Computed values

According to detailed balance with unit sticking on r2SCAN+rVV10//rev-vdW-DF2, SiH2Cl2 on the Sc/Si-terminated ScSi(010) surface (c < a < b setting) (remark: the same calculation in rev-vdW-DF2 missed its lab check on binding energies; some starts fell apart, so it may be short-lived) has a log10 of the desorption rate constant in s⁻¹ (200 °C) of -8.9, a log10 of the desorption rate constant in s⁻¹ (300 °C) of -4.7 and a log10 of the desorption rate constant in s⁻¹ (400 °C) of -1.7.

According to a collision-limit estimate on ωB97M(2)//PBE0-D3(BJ) with Lindemann falloff, the gas-phase reaction Mo(PhEt)2 → Mo(PhEt) + PhEt (PhEt: ethylbenzene) (remark: not checked against measurements) has a log10 of an upper bound on the rate constant in s⁻¹ (300 °C, in 100 Pa of N2) of -14.7.

According to HSE06 on r2SCAN geometries, an O atom (bonded to 2 In, 1 Ga and 1 Zn; 3.20 Å from the defect) at an O vacancy holding two H (charge 0; as two H on metals; the missing O was bonded to 4 In; nearest metals In at 1.9 Å, In at 2.2 Å, In at 2.4 Å, In at 2.4 Å and Ga at 3.4 Å) in amorphous In-Ga-Zn oxide (In:Ga:Zn = 3:1:2) (remark: such values missed their lab check; a learned potential made the glass) has a quadrupole coupling C_Q of ¹⁷O of -2.89 MHz.

At the rev-vdW-DF2 level, an antiparallel bilayer of SnS2 in AbC AcB stacking (at +2% biaxial strain, sites lettered from the bottom, anions in capitals) (remark: not checked against measurements; sensitive to the choice of valence shells) shows an interlayer spacing between the facing atomic planes of 2.878 Å.

According to HSE06 on r2SCAN+rVV10 geometries, Gd-doped wurtzite GaN with Gd on 16.7% of cation sites ((0001) film, 0% biaxial strain, one Ga40Gd8N48 SQS, lowest-barrier unconstrained switching path found, 48 f.u.) (remark: 4f levels left out) has a theoretical band gap (at the transition state) of 2.78 eV.

At the hybrid DFT (HSE06) level, tetragonal (P42/nmc) HfO2 with Sc on 6.25% of the cation sites, compensating vacancies on 1.56% of the O sites and uncompensated vacancies on 3.12% of the O sites (stress-free, one quasi-random Hf30Sc2O61 cell) (remark: not checked against measurements; the tetragonal cell is distorted, and is tetragonal only on average) shows a mean optical permittivity of 4.66.

According to r2SCAN ΔSCF, an O atom (neighbours Zn at 1.86 Å (which has 3 O), Ga at 1.93 Å (4 O), Ga at 1.98 Å (5 O); 3.73 Å from the defect) at an O vacancy (charge +2; the missing O was bonded to 2 In and 1 Zn; nearest metals In at 2.5 Å, Zn at 2.6 Å, In at 2.7 Å, Ga at 3.3 Å and Ga at 3.6 Å) in low-density non-crystalline InGaZnO4 (mass density 4.75 g/cm³) (remark: not checked against measurements; a learned potential made the glass; the structure isn't a minimum in HSE06; includes a lasting rearrangement of the glass; without the cell's charged background, about 0.2 eV higher per unit of positive charge) has a core-level O 1s binding-energy shift (relative to its element's mean in the defect-free film) of 0.70 eV.

At the r2SCAN+rVV10//rev-vdW-DF2 level, the reaction Ir(acac)3* → Ir(CH3C(O)CC(CH3)O)(acac)2* + H* on Ir(111) precovered with 15.5 Si per nm² (1.61 nm² cell, acac: acetylacetonate) (remark: the same calculation in rev-vdW-DF2 missed its lab check on clean surfaces' barriers; an adsorbed state may be short-lived) shows a reverse activation barrier from the separately adsorbed products of 3.11 eV.

According to LAK on r2SCAN geometries, a Zn atom (bonded to 4 O at 1.91 to 1.99 Å) in amorphous indium gallium zinc oxide with an atomic ratio of In:Ga:Zn = 2:1:2 (melt-quench model no. 2, without defects) (remark: such values missed their lab check; a learned potential made the glass) has a quadrupole coupling C_Q of ⁶⁷Zn of -16.5 MHz.

At the HSE06 (relaxed in HSE06) level, interstitial O in amorphous In-Zn oxide (In:Zn = 2:1) (at a site where it rests at charge 0 as a peroxide ion, with O bonded to Zn at 2.08 Å, In at 2.18 Å, In at 2.44 Å, and O bonded to In at 2.26 Å, In at 2.27 Å, Fermi level at the conduction band minimum, against ½O2) (remark: a learned potential made the glass; not checked against measurements, and a related check on crystals missed; one site in one model) shows a formation energy (charge 0) of 1.20 eV.

At the rev-vdW-DF2 level, BH on O-precovered Mo(110) (8.0 O/nm²) (A = 1.12 nm²) (remark: this method missed its lab check on clean surfaces) shows a formation energy (against BH3(g) and H2(g)) of -1.22 eV and a change in adsorption energy from the clean surface (positive if weaker) of 0.43 eV.

At the transition-state theory on rev-vdW-DF2//r2SCAN+rVV10 (no better than guessing on published processes) level, the initial uptake of MoCl5 after the inhibitor (dimethylamino)trimethylsilane (100 Pa; a layer with a one-molecule gap in each cell wherever it stays) on clean C54 TiSi2(001) versus amorphous SiO2 with 4.1 OH groups per nm² (10 Pa precursor partial pressure) (remark: this method missed its lab check on sticking probabilities; first steps on ideal surfaces, not a film's selectivity; one patch of a glass that a learned potential made; the slab has a lower form; this approach missed its lab check on selectivity) shows a log10 of the uptake rate on TiSi2(001) over that on SiO2 (250 °C) of 8.4.

At the r2SCAN+rVV10 level, a surface Co atom (bonded to 9 Co, and to F of the adsorbate; 0.1 Å above the adsorbate-free surface's top heavy atom; one of 7 alike) beside reacted SF6 (split into F4S (on Co) and 2 × F (on Co)) on pristine cobalt (0001) substrate (θ = 1.19 nm⁻²) (remark: other products may be lower) shows a shortest bond length Co-Co of 2.39 Å, a longest bond length Co-Co of 2.55 Å and a bond length Co-F (to the adsorbate) of 2.07 Å.

At the r2SCAN ΔSCF level, a nearest-neighbor Te_{Si}–C_{i} pair in diamond cubic silicon (Fd-3m, cubic) (charge +2, atom: Te with 4 Si at 2.58 to 3.19 Å, part of the defect) (remark: such values missed their lab check, which had only other elements; one k-point can split like atoms by about 0.3 eV) shows a core-level Te 3d binding-energy shift (relative to Te on Si's site at charge +2) of -0.70 eV, an initial-state part of the Te 3d shift (relative to Te on Si's site at charge +2) of -0.79 eV and a final-state (screening) part of the Te 3d shift (relative to Te on Si's site at charge +2) of 0.09 eV.

According to r2SCAN+rVV10//rev-vdW-DF2, bond scission in adsorbed AlH3(N(CH3)3) yielding the adsorbates AlH3 and N(CH3)3 on the Ru(0001) facet (remark: the same calculation in rev-vdW-DF2 missed its lab check; it probably has a faster way to split) has an activation barrier from the adsorbed reactant of 1.58 eV and an energy of the transition state relative to the gas-phase reactant of -3.18 eV.

At the PBEsol ΔSCF on r2SCAN+rVV10 geometries level, a C atom (in C5H7O2; bonded to O and 2 C; one of 2 alike) of reacted acetylacetone (enol) (split into C5H7O2 (on Si) and H (on O)) on SiO2 (amorphous, dried, strained and exposed Si, free OH: 1.4/nm²) (θ = 0.69 nm⁻²) (remark: not checked against measurements; one small patch, and a learned potential made the glass; the surface is metastable, as it has a lower form; other products may be lower; less sure, as electrons probably drifted into a level that the hole pulls down) shows a core-level C 1s binding-energy shift (relative to C bonded to O and 2 C in gaseous Hacac, 1.25, 1.43 and 1.50 Å from its heavy neighbours) of 0.65 eV.

According to B3LYP-D4/C-PCM with no outer waters, aqueous [CrCl4(H2O)2]⁻ (octahedral, quartet) has a O-H bond length of the most positive H of 0.972 Å, a zero-point energy of 143.2 kJ/mol and a coordination number of Cr of 6.

At the DFT (LDA) level, wurtzite-type AlN with strontium substituted on 4.17% and tin on 4.17% of the cation sites (0 GPa, Al44Sr2Sn2N48 quasirandom supercell, single configuration, one polar domain) (remark: not checked against measurements) shows an elastic constant C11 of 353 GPa, an elastic constant C12 of 137 GPa, an elastic constant C13 of 113 GPa, an elastic constant C33 of 335 GPa and an elastic constant C44 of 101 GPa.

At the hybrid DFT (HSE06) level, the C_{i} defect in o-hafnium oxide (Pca21, orthorhombic) (at the global minimum of its migration energy profile) (remark: a rival form or path lies close; not checked against measurements) shows a relaxation volume (charge -2, Fermi level at the valence band top) of 9.6 Å³ and a relaxation volume (charge -2, Fermi level at the conduction band bottom) of 6.8 Å³.

At the ωB97M-V//ωB97X-D3(BJ) level, the gas-phase ion-pair formation e⁻ + SiF3(OSiH3) → SiF2(OSiH3)⁺ + F⁻ + e⁻ (remark: not checked against measurements) shows a thermochemical threshold energy at 0 K of 11.48 eV.

According to r2SCAN+rVV10, Pca2_1 ZrO2 with 12.5 cat.% Y clustered on adjacent cation sites and compensating V_O on 3.12% of O sites (relaxed lattice, Zr28Y4O62 simulation cell) (remark: the polar phase is strongly distorted) has a mean Bader charge of Y of 2.24 e, a mean Bader charge of Zr of 2.69 e and a mean Bader charge of O of -1.36 e.

At the PBEsol + Boltzmann transport with a constant mean free path level, Ti2CS (P63/mmc) (r2SCAN structure) (remark: the same calculation in r2SCAN missed its lab check) shows an ordinary weak-field Hall coefficient at 295 K (negative if electron-like) (field along a) of -20.6 ×10⁻¹⁰ m³/C, an ordinary weak-field Hall coefficient at 295 K (negative if electron-like) (field along c) of -7.37 ×10⁻¹⁰ m³/C and an ordinary weak-field Hall coefficient at 295 K (negative if electron-like) (averaged over directions) of -16.2 ×10⁻¹⁰ m³/C.

According to CCSD(T)//PBE0-D3(BJ), the gas-phase reaction GeH4 + HF → GeH3F + H2 has a reaction enthalpy at 298 K of -33.0 kJ/mol.

At the PBEsol (partly with r2SCAN force constants) + T-matrix and Boltzmann transport level, the Rh_{Si} defect in 3C-silicon carbide (F-43m, cubic) (1×10²⁰ cm⁻³ of defects in the +1 charge state, neglecting phonon-carrier scattering) (remark: the same calculation in r2SCAN missed its lab check on dopants that give free carriers; the defect's scattering is probably a little low; may not be converged in the phonon mesh; from a small supercell, whose images affect the defect strongly) shows a lattice thermal conductivity at 300 K (free paths limited by boundaries to 20 nm) of 29.7 W/(m K), a lattice thermal conductivity at 300 K (free paths limited by boundaries to 100 nm) of 64.7 W/(m K) and a lattice thermal conductivity at 300 K (free paths limited by boundaries to 1000 nm) of 104 W/(m K).

According to DFT (r2SCAN), Si incorporated on an interfacial Al lattice site in a commensurate Al3Sc(111)/Ti(0001) heterostructure (1 solute per 0.87 nm², 1:4 surface unit cell match, twist angle 0°, Ti strain -1.6% and -1.6%) (remark: not checked against measurements; an idealized interface, with no sites tried inside the Ti; a lower structure may exist; a lower, rearranged form isn't counted) has a segregation energy from a substitutional site in bulk Al3Sc (negative if bound) (most stable site) of -0.49 eV.

According to r2SCAN+rVV10, DMAC (AlMe2Cl) on bare InP(110) (molecular adsorption, coverage 0.68 nm⁻²) (remark: this method missed its lab check) has an adsorption energy (against half a free [AlMe2Cl]2 molecule) of -1.15 eV.

At the transition-state theory on rev-vdW-DF2//r2SCAN+rVV10 level, the reaction CHO2* + H2 → HCOOH + H* at a full inhibitor layer of HCOOH (bound by HCOOH + OH* → CHO2* + H2O; 4.5 per nm²) on a-Al2O3 with a surface OH coverage of 7.2 per nm² (1.11 nm² periodic slab, gas held at 10 Pa) (remark: r2SCAN+rVV10 missed its lab check on layers' densities and losses; one patch of a glass that a learned potential made; the loss may only thin the layer; the slab has a lower form) shows a log10 of the net rate per site in s⁻¹, ignoring competing reactions (150 °C) of -18.4, a log10 of the net rate per site in s⁻¹, ignoring competing reactions (250 °C) of -13.4, a log10 of the net rate per site in s⁻¹, ignoring competing reactions (350 °C) of -10.1 and a log10 of the net rate per site in s⁻¹, ignoring competing reactions (450 °C) of -7.7.

At the DFT (r2SCAN) level, rhodium in place of an iridium atom in amorphous Ir45Ta55 (avg. over sites) (remark: not checked against measurements; a learned potential made the glass; only 2 sites gave a value; sites were chosen for an easy hop of the host's atom) shows a binding energy to a neighbouring Ir vacancy (positive if they attract) of -0.06 eV and a barrier to hop into a neighbouring Ir vacancy of 0.90 eV.

According to r2SCAN + Kubo-Greenwood on PBEsol geometries, nitrogen atoms inserted at random interstitial positions in RuAl (ruthenium aluminide) (Pm-3m, cubic) (defect-to-lattice-site ratio 6.1:100, frozen ions, orientationally averaged) (remark: not checked against measurements) has a residual resistivity of 28.1 μΩ cm and a residual resistivity per defect concentration of 4.6 μΩ cm per % of sites.

According to transition-state theory on r2SCAN-D4//PBE0-D3(BJ), the gas-phase reaction Ti(NMe2)4 + H2O → Ti(NMe2)3(OH) + HNMe2 (remark: not checked against measurements; the barrier from the reactants' complex may be much higher) has a log10 of the rate per molecule in s⁻¹ under 100 Pa of the co-reactant (200 °C) of 2.3, a log10 of the rate per molecule in s⁻¹ under 100 Pa of the co-reactant (300 °C) of 2.3 and a log10 of the rate per molecule in s⁻¹ under 100 Pa of the co-reactant (400 °C) of 2.3.

At the ωB97M-V//ωB97X-D3(BJ) level, gaseous SiH2I2 (name: diiodosilane) shows a change in the cation's energy on relaxing from the neutral's geometry (the cation is rearranged) of -0.48 eV.

According to r2SCAN+rVV10, Y-doped wurtzite Al0.75Sc0.25N with Y on 16.7% of cation sites ((0001) film, εxx = εyy = -2%, single SQS cell (Al28Sc12Y8N48)) (remark: not checked against measurements) has a static permittivity perpendicular to c (at fixed strain) of 10.18 and a static permittivity along c (at fixed strain) of 13.13.